With r²SCAN, we obtain for the (101) surface of YMn4Al8 [I4/mmm] (ending in YMn2Al2 over Al) a WF of 3.83 eV.